{"formula": "Si at the site of an aluminum dangling bond with three N neighbours, near the interface of Si₃N₄ grown on the polar faces of Al₀.₂₅Ga₀.₇₅N", "case": "in Al₀.₂₅Ga₀.₇₅N, 0.7 Å from the metal-polar Al₀.₂₅Ga₀.₇₅N(0001)/Si₃N₄ interface (no. 1)", "xc": "r2SCAN", "remark": "one site in one model; the same calculation in HSE06 missed its lab check", "+1/0 trap level above the Al₀.₂₅Ga₀.₇₅N valence band edge [eV]": 1.98}